DFT results

r2SCAN+rVV10 gives AgBi2Se3Cl (space group P21/m) a bulk modulus B$_0$ of 50 GPa.
PBE gives rhombohedral BaF$_6$Si (space group R$\bar{3}$m) a bulk modulus B$_0$ of 50 GPa.
r²SCAN predicts that Th2SbTe (space group R-3m) has a bulk modulus B$_0$ of 83 GPa.
r²SCAN predicts that orthorhombic BRe$_2$V (space group Cmcm) has a bulk modulus B$_0$ of 335 GPa.
PBE gives orthorhombic B$_4$NiSc (space group Cmmm) a bulk modulus B$_0$ of 212 GPa.
r²SCAN gives hexagonal LuZn$_5$ (space group P6/mmm) a bulk modulus B$_0$ of 96 GPa.
PBE gives tetragonal LiN$_2$P (space group I$\bar{4}$2d) a bulk modulus B$_0$ of 134 GPa.
r²SCAN predicts that tetragonal Ge$_2$Ta$_3$ (space group P4/mbm) has a bulk modulus B$_0$ of 204 GPa.